Calculated properties

bare W(110) surface, surface W atom (bonded to 10 W, and to Cl of the adsorbate; level with the adsorbate-free surface's top heavy atom; one of 3 alike) beside the adsorbed product of the step MoO2Cl2 → MoO2Cl* + Cl*, adsorbate coverage of 0.88 per nm²; r²SCAN ΔSCF on r²SCAN+rVV10 geometries (remark: its lab check passed, but had no case like this; the product may have lower forms); E_B(W 4f7/2) (E_F = 0, calibrated to one experimental line) 31.22 eV; tungsten 4f7/2 core-electron binding energy shift (ΔCEBE) from the same level in the substrate -0.17 eV; W 4f7/2 BE shift from the substrate line (initial-state part only) 0.03 eV; screening component of the substrate-referenced tungsten 4f7/2 binding-energy shift -0.20 eV